At the r2SCAN+rVV10 level, a single Rh adatom on one layer of pseudomorphic Rh on Ir(111) (remark: not checked against measurements; the program warned about an electronic state; functionals disagree on its spin; the added element's arrangement is assumed) shows a hopping barrier along the easiest diffusion direction of 0.163 eV.
At the GGA-PBEsol level, a single Cu adatom on one layer of pseudomorphic Ag on Ru(0001) (remark: not checked against measurements; the added element's arrangement is assumed) shows a hopping barrier along the easiest diffusion direction of 0.071 eV.